formula & space group & functional & result \\
\hline
ReB2-type RuB$_{2}$ & - & r2SCAN meta-GGA & L* value 75; a* (CIELAB colour) -2; b* value 5; C* (CIELAB color) 5 \\
Nb$_{7}$B$_{6}$C$_{3}$ & Cmmm, no. 65 & r2SCAN meta-GGA & wavelength of the reflectance dip 740 nm; R at the reflectance dip 54 % \\
Y$_{6}$NiTe$_{5}$ & C2/m, no. 12 & r2SCAN+rVV10 & 4d orbital population per Y atom (occupied states) 2.1; centroid of the occupied Y 4d PDOS (E$_{F}$ = 0) -2.53 eV; 3d orbital population per Ni atom (occupied states) 8.7; centroid of the occupied Ni 3d PDOS (E$_{F}$ = 0) -2.16 eV; 5s orbital population per Te atom (occupied states) 1.7; centroid of the occupied Te 5s PDOS (E$_{F}$ = 0) -12.24 eV \\
RbOsIrP$_{2}$ & I$\bar{4}$m2, no. 119 & r2SCAN meta-GGA & minimum iridium–phosphorus bond distance d$_{min}$ 2.33 Å; minimum osmium–phosphorus bond distance d$_{min}$ 2.33 Å; minimum rubidium–phosphorus bond distance d$_{min}$ 3.56 Å \\
HfNb(PO$_{4}$)$_{3}$ & R3c, no. 161 & r2SCAN meta-GGA & atomization energy per atom with SOC 6.14 eV/atom \\
LaAu2Bi & Fm-3m & r2SCAN+rVV10 & V/N 24 Å3/atom \\
C$_{14}$H$_{15}$ClO$_{2}$S & P$\bar{1}$, no. 2 & r2SCAN+rVV10 shifted to the HSE06 gap & refractive index n for 589 nm light polarised at 21° to the c axis 1.64; refractive index n at 15° from [010] (λ = 589 nm) 1.86; index of refraction at 33° to the a-axis for a wavelength of 589 nm 1.96 \\
Na2Mn3PuS6 & C2/m & r2SCAN shifted to the HSE06 gap & long-wavelength limit of the optical refractive index n$_{∞}$ 3.02; high-frequency dielectric constant ε$_{∞}$ 9.10; optical constant n at 589 nm 2.55; Δn(λ → ∞) 0.248; optical anisotropy Δn (589 nm) 0.898; photon energy at which the direct absorption coefficient reaches 1 μm⁻¹ 1.18 eV \\